{"compound": "clean tungsten (110) surface", "system": "HfCl4 adsorbed on a full inhibitor layer of (dimethylamino)dimethyl(octyl)silane (bound by SiMe2(nOct)(NMe2) → SiC11H26N* + CH3*; 1.3 per nm²), 1.48 nm² supercell", "method": "transition-state theory on r2SCAN+rVV10", "remark": "not checked against measurements; it binds more strongly between the inhibitors; rates may be too high at low temperature; with estimated vibrations", "Arrhenius activation energy of molecular desorption (250 °C) [eV]": 0.42, "log10 of the prefactor of molecular desorption in s⁻¹ (250 °C)": 16.5, "log10 of the rate constant of molecular desorption in s⁻¹ (150 °C)": 11.4, "log10 of the rate constant of molecular desorption in s⁻¹ (250 °C)": 12.4, "log10 of the rate constant of molecular desorption in s⁻¹ (350 °C)": 13.0}